diamond-cubic Ge (space group Fd-3m), interstitial Fe, at the measured lattice, charge +1, spin 3/2, about C3v symmetry, nucleus: Ge with 4 Ge at 2.45 to 2.52 Å and 1 Fe at 2.52 Å, 2.52 Å from the atom with the most spin, mean of 3 alike / DD-PBE0 on HSE06 geometries (remark: the isotropic part lacks core polarization) / isotropic ⁷³Ge hyperfine coupling a: -0.23 MHz / axial ⁷³Ge hyperfine coupling b (A∥ = a + 2b): 0.59 MHz
tetragonal germanium dioxide, Hg(Ge), charge -1, spin 1/2, about D2h symmetry, nucleus: Ge with 6 O at 1.86 to 1.91 Å, 5.77 Å from the atom with the most spin, mean of 2 alike / DD-PBE0 on HSE06 geometries (remark: the isotropic part lacks core polarization) / isotropic ⁷³Ge hyperfine coupling a: 0.83 MHz / axial ⁷³Ge hyperfine coupling b (A∥ = a + 2b): -0.03 MHz